1. K₄TeO₅ (space group P1̄, triclinic): PBE (remark: doubtful: it includes the strain energy of another functional's geometry) formation energy from the elements -1.3 eV/atom
2. orthorhombic palladium monogermanide: PBE formation energy from the elements -0.5 eV/atom
3. Ni₄ZnO₇ (space group C2/c, monoclinic): PBE+U formation energy from the elements -0.9 eV/atom
4. Ru3Cu2NiAl6 (space group Cmmm): r2SCAN formation energy from the elements -0.6 eV/atom
5. Sn₃CdO₄ (space group P4mm, tetragonal): LDA (remark: doubtful: it includes the strain energy of another functional's geometry) formation energy from the elements -1.3 eV/atom
6. NbTi₂N₃ (space group C2/m, monoclinic), C2/m order with 44% unlike pairs: LDA formation energy from the elements -1.9 eV/atom
7. ordered SiTe₀.₅S₁.₅ (space group C2, monoclinic): MACE-MPA-0 (machine-learned potential) formation energy from the elements -0.5 eV/atom
8. Cu₄LaLiGe₄ (space group P4mm, tetragonal): r2SCAN (remark: doubtful: it includes the strain energy of another functional's geometry) formation energy from the elements -0.3 eV/atom
9. GeSc₂Se₂Te₂ (space group C2, monoclinic), C2 order: AM05 (remark: doubtful: it includes the strain energy of another functional's geometry) formation energy from the elements -1.0 eV/atom
10. Mn₄Sc₅Si₆ (space group Immm, orthorhombic): PBE formation energy from the elements -0.6 eV/atom
11. LuTlNi6O8 (space group Pm-3): PBE+U formation energy from the elements -1.2 eV/atom
12. Sc₂CuNaTe₄ (space group P4/mmm, tetragonal): PET-OMAD-S (machine-learned potential) formation energy from the elements -0.8 eV/atom